Calculated properties

Crystal; Symmetry; Method; evGW0 direct band gap [eV]; observed
ScAlSe3; Pnma; evGW0 from r2SCAN; 3.69; -
LaTaO4; I41/a; evGW0 from r2SCAN; 7.79; -
monoclinic LiAgScInO4; P21/m, no. 11; evGW0 from r2SCAN; 3.69; -
alpha-Ga2O3; -; evGW0 from r2SCAN; 5.77; smallest direct gap = 5.3 eV (α (corundum))